* CuRu₂NbTa₂ (P4mm, #99): r2SCAN meta-GGA volume 15.6 Å³/atom
* AgBa₂SbO₆ (I4/m, #87): HSE06 hybrid DFT volume 14.5 Å³/atom